Simulation summary

r2SCAN run on SrPd₃Ga₄ (#123) finished: CIELAB lightness L* = 89, a* (CIELAB colour) = -3, CIELAB b* (+ yellow, − blue) = 7, metric chroma C*ab = 8
r2SCAN run on ScMgRh₅P₂ (#123) finished: CIELAB lightness L* = 83, a* (CIELAB colour) = 2, CIELAB b* (+ yellow, − blue) = 6, metric chroma C*ab = 7
r2SCAN run on Ca₂Rh₅InAs₂ (#127) finished: CIELAB lightness L* = 78, a* (CIELAB colour) = -2, CIELAB b* (+ yellow, − blue) = 8, metric chroma C*ab = 8
r2SCAN+rVV10 run on La₄GeBiSe₂ (#10) finished: CIELAB lightness L* = 63, a* (CIELAB colour) = -1, CIELAB b* (+ yellow, − blue) = -3, metric chroma C*ab = 3